First-principles data

When Ag2BiAsSe4 in Imma, #74 (at 1 GPa) is calculated with r2SCAN, the volume is 22.9 Å³/atom.